Calculated properties

r2SCAN+rVV10 run on triclinic Ba2RuC18H18Cl6 (P-1, #2) finished: bulk modulus = 46 GPa
DFT-r2SCAN run on KBa5Hf5NbO18 (Pmmm) finished: bulk modulus = 171 GPa
r2SCAN+rVV10 run on orthorhombic Tl2Zn3Te4 (Ibam, #72) finished: bulk modulus = 29 GPa
DFT-r2SCAN run on orthorhombic Ru2InGa4Al (Pnnm, #58) finished: bulk modulus = 116 GPa
r2SCAN+rVV10 run on cubic Pb4Se3S (Pm-3m, #221) finished: bulk modulus = 56 GPa
DFT-r2SCAN run on rhombohedral CaSi(BO3)2 (R-3, #148) finished: bulk modulus = 154 GPa
DFT-PBEsol run on triclinic CuV3O8 (P-1, #2) finished: bulk modulus = 65 GPa
DFT-r2SCAN run on YAl3O6 (C2/c) finished: bulk modulus = 171 GPa
r2SCAN+rVV10 run on orthorhombic Sc2TeS2 (Immm, #71) finished: bulk modulus = 57 GPa
DFT-r2SCAN run on cubic Fe2TaGa (Fm-3m, #225) finished: bulk modulus = 160 GPa
r2SCAN+rVV10 run on tetragonal InAl4As5 (I-4, #82) finished: bulk modulus = 74 GPa
DFT-r2SCAN run on rhombohedral SnGe2N4 (R-3m, #166) finished: bulk modulus = 98 GPa
r2SCAN+U run on rhombohedral Ni10Ge3O16 (R-3m, #166) finished: bulk modulus = 196 GPa
r2SCAN+rVV10 run on tetragonal TcGa2Sn (P4_2/mnm, #136) finished: bulk modulus = 114 GPa
DFT-r2SCAN run on Li4NiH4 (P42/n) finished: bulk modulus = 34 GPa
DFT-r2SCAN run on cubic Mg2IrAg (Fm-3m, #225) finished: bulk modulus = 110 GPa
DFT-r2SCAN run on WMo3Re4 (Pmm2) finished: bulk modulus = 332 GPa
DFT-PBEsol run on Sc2NbMo2C4H (R3m) finished: bulk modulus = 244 GPa
r2SCAN+U run on tetragonal Sr3Fe2O5Cl2 (I4/mmm, #139) finished: bulk modulus = 75 GPa
DFT-r2SCAN run on orthorhombic MoNiB2 (Pnma, #62) finished: bulk modulus = 306 GPa
DFT-r2SCAN run on tetragonal Ta2ZnGa5 (P-4m2, #115) finished: bulk modulus = 144 GPa
DFT-r2SCAN run on tetragonal Ta2SiO6 (P4_2/mnm, #136) finished: bulk modulus = 291 GPa
r2SCAN+rVV10 run on monoclinic K23Bi9O24 (Cm, #8) finished: bulk modulus = 32 GPa
r2SCAN+rVV10 run on orthorhombic Mg2GeS4 (Imma, #74) finished: bulk modulus = 73 GPa